Computed values

CdI2-type HfS2, Sr(Hf) center / DD-RSH-CAM / nearest-neighbor Sr-S distance (charge state +2): 2.95 angstrom / strontium displacement from the lattice site in the +2 charge state: 2.17 angstrom / nearest-neighbor Sr-S distance (charge state 0): 2.73 angstrom / strontium displacement from the lattice site in the 0 charge state: 1.37 angstrom / nearest-neighbor Sr-S distance (charge state -2): 2.78 angstrom / strontium displacement from the lattice site in the -2 charge state: 0.04 angstrom
baddeleyite-type HfO2, C(O)-Y(Hf) complex, charge +2, spin 1/2, on the O site with 3 Hf at a mean 2.08 Å, about C1 symmetry, nucleus: Y with 6 O at 2.14 to 2.29 Å and 1 C at 2.66 Å, part of the defect, 2.66 Å from the atom with the most spin / PBEsol on HSE06 geometries (remark: the isotropic part lacks core polarization) / ⁸⁹Y isotropic hyperfine coupling constant: 1.32 MHz / A_dip(⁸⁹Y) (A∥ = A_iso + 2A_dip): -0.25 MHz